non-crystalline In–Ga–Zn oxide with [In]:[Ga]:[Zn] = 2:1:3, O atom (bonded to 2 In and 1 Zn; 3.36 Å from the defect) at an O vacancy (charge 0; the missing O was bonded to 2 In and 2 Zn; nearest metals In at 1.6 Å, Zn at 1.8 Å, In at 2.3 Å, Zn at 2.5 Å and Zn at 3.4 Å) by LAK on r2SCAN geometries (remark: such values missed their lab check; a learned potential made the glass) → oxygen-17 quadrupolar coupling C_Q 4.78 MHz
amorphous oxide of In and Zn in the atomic ratio 5:1, O atom (bonded to 4 In; 3.18 Å from the defect) at an O vacancy holding one H (charge +1; as H on metal; the missing O was bonded to 3 In; nearest metals In at 1.9 Å, In at 2.0 Å, In at 2.1 Å, In at 3.6 Å and In at 3.7 Å) by HSE06 on r2SCAN geometries (remark: such values missed their lab check; a learned potential made the glass; the sign means little, as η is near 1) → oxygen-17 quadrupolar coupling C_Q 2.11 MHz
non-crystalline In–Ga–Zn oxide with [In]:[Ga]:[Zn] = 10:1:1, O atom (bonded to 2 In and 1 Zn; to 3 In and 1 Zn without the defect; 2.74 Å from the defect) at an O vacancy (charge 0; the missing O was bonded to 4 In; nearest metals In at 1.4 Å, In at 2.1 Å, In at 2.2 Å, In at 2.5 Å and In at 3.8 Å) by r2SCAN (remark: such values missed their lab check; a learned potential made the glass; it may ionize in a larger cell) → oxygen-17 quadrupolar coupling C_Q -3.28 MHz, EFG tensor asymmetry 0.40
non-crystalline In–Ga–Zn oxide with [In]:[Ga]:[Zn] = 2:1:2, O atom (bonded to 2 In and 1 Zn; to 3 In and 1 Zn without the defect; 2.54 Å from the defect) at an O vacancy holding one H (charge +1; as H on metal; the missing O was bonded to 1 In and 3 Zn; nearest metals Zn at 1.9 Å, Zn at 2.3 Å, Zn at 2.5 Å, In at 2.8 Å and Zn at 3.8 Å) by r2SCAN (remark: such values missed their lab check; a learned potential made the glass) → oxygen-17 quadrupolar coupling C_Q 5.01 MHz, EFG tensor asymmetry 0.72
amorphous oxide of Ga and Zn in the atomic ratio 2:1, O atom (bonded to 2 Ga and 1 Zn; 2.73 Å from the defect) at interstitial H (charge -1; as H on metal; nearest metals Ga at 1.6 Å, Ga at 2.7 Å, Zn at 2.8 Å, Zn at 3.0 Å and Ga at 3.0 Å) by LAK on r2SCAN geometries (remark: such values missed their lab check; a learned potential made the glass; usually not the lowest form at this charge; includes a lasting rearrangement of the glass) → oxygen-17 quadrupolar coupling C_Q 4.55 MHz
amorphous oxide of Ga and Zn in the atomic ratio 1:5, O atom (bonded to 2 Ga and 1 Zn; 3.36 Å from the defect) at an O vacancy (charge 0; the missing O was bonded to 1 Ga and 3 Zn; nearest metals Zn at 1.6 Å, Ga at 1.6 Å, Zn at 2.4 Å, Zn at 2.4 Å and Ga at 3.2 Å) by HSE06 on r2SCAN geometries (remark: such values missed their lab check; a learned potential made the glass) → oxygen-17 quadrupolar coupling C_Q 4.94 MHz
InGaZnO4 (amorphous, quench rate = 3 K/ps), O atom (neighbours In at 2.03 Å (which has 5 O), In at 2.13 Å (5 O), In at 2.20 Å (6 O); 2.76 Å from the defect) at an O vacancy (charge +2; the missing O was bonded to 1 In and 1 Ga; nearest metals In at 2.3 Å, Zn at 2.9 Å, Ga at 3.1 Å, In at 3.2 Å and In at 3.3 Å) by HSE06 on r2SCAN geometries (remark: such values missed their lab check; a learned potential made the glass; includes a lasting rearrangement of the glass) → oxygen-17 quadrupolar coupling C_Q 4.87 MHz, EFG tensor asymmetry 0.63
amorphous oxide of In and Ga in the atomic ratio 2:1, O atom (bonded to 2 In and 1 Ga; 2.92 Å from the defect) at an O vacancy holding one H (charge +1; as H on metal; the missing O was bonded to 2 In and 2 Ga; nearest metals Ga at 1.8 Å, Ga at 2.6 Å, In at 2.7 Å, Ga at 3.5 Å and Ga at 3.5 Å) by r2SCAN (remark: such values missed their lab check; a learned potential made the glass; includes a lasting rearrangement of the glass) → oxygen-17 quadrupolar coupling C_Q 5.43 MHz, EFG tensor asymmetry 0.07
amorphous Ga-Zn oxide (Ga:Zn = 5:1), O atom (bonded to 3 Ga at 1.84 to 1.89 Å), defect-free, quenched sample 4 by HSE06 on r2SCAN geometries (remark: such values missed their lab check; a learned potential made the glass) → oxygen-17 quadrupolar coupling C_Q 5.68 MHz
amorphous oxide of In and Ga in the atomic ratio 1:1, O atom (bonded to 1 In and 2 Ga at 1.90 to 2.08 Å), defect-free, quenched sample 6 by HSE06 on r2SCAN geometries (remark: such values missed their lab check; a learned potential made the glass) → oxygen-17 quadrupolar coupling C_Q 5.29 MHz
amorphous In2O3, O atom (bonded to 4 In at 2.16 to 2.24 Å), defect-free, quenched sample 5 by HSE06 on r2SCAN geometries (remark: such values missed their lab check; a learned potential made the glass) → oxygen-17 quadrupolar coupling C_Q 2.21 MHz
amorphous In-Ga-Zn oxide (In:Ga:Zn = 1:4:1), O atom (neighbours Zn at 1.94 Å (which has 4 O), Zn at 1.95 Å (5 O), Ga at 1.97 Å (5 O), In at 2.50 Å (4 O); 3.4 Å from the defect) at an O vacancy holding one H (charge -1; as H on metal; the missing O was bonded to 1 In, 1 Ga and 1 Zn; nearest metals Ga at 1.5 Å, In at 1.8 Å, Zn at 2.3 Å, In at 3.4 Å and Ga at 3.6 Å) by LAK on r2SCAN geometries (remark: such values missed their lab check; a learned potential made the glass; metals trap two of the electrons, and in HSE06 such forms are almost never as stable as charge +1) → oxygen-17 quadrupolar coupling C_Q -2.93 MHz, EFG tensor asymmetry 0.60